Mg2HgCdSe4 (I-42m), Mg-site Cr (CrMg) / r2SCAN+rVV10 with HSE06 band edges / PL FWHM (300 K, electron capture, initial charge +1): 0.34 eV